Computed values

compound	symmetry	case	method	remark	κ<sub>lat</sub> at 300 K with the defects modeled as pure mass disorder [W/m·K]
4H-SiC	P6<sub>3</sub>mc	Pt<sub>C</sub>, 4H polytype, quasi-cubic (k) C site, charge +2, no free-carrier scattering, 1e20 defects/cm³, averaged over directions	HSE06 (partly with r²SCAN force constants) + T-matrix and Boltzmann transport	the same calculation in r2SCAN missed its lab check on dopants that give free carriers; from a small supercell, whose images affect the defect strongly	135